Calculated properties

Compound, Case, Theory, Remark, "Mean initial-state Zn 1s binding-energy shift (of the 32 bonded to 4 O, relative to the mean of all) [eV]", "Mean initial-state Zn 1s binding-energy shift (of the 3 bonded to 5 O, relative to the mean of all) [eV]"
amorphous oxide of Ga and Zn in the atomic ratio 1:1, "36 Zn atoms, defect-free, quenched sample 6", DFT-r2SCAN, not checked against measurements; a learned potential made the glass, -0.02, -0.06